compound, system, functional, remark, In 3d core-level shift (CLS) averaged over 6 In sites and referenced to the mean In binding energy in the defect-free film [eV], ΔE_B(In 3d) relative to the In average in the defect-free film (minimum of 6 In sites) [eV], In 3d core-level binding energy shift relative to the In average in the defect-free film (maximum over 6 sites where the atom is In) [eV], "intersite spread in the chemical shift of the In 3d photoelectron binding energy (1σ, restricted to the 6 sites where that atom is In) [eV]"
InGaZnO4 in a low-density amorphous state at 5.53 g/cm³, nearest metal to an H on metal at an O vacancy holding two H (charge 0), HSE06 ΔSCF on r2SCAN geometries, not checked against measurements; a learned potential made the glass; some sites aren't minima in HSE06, 0.03, -0.24, 0.20, 0.17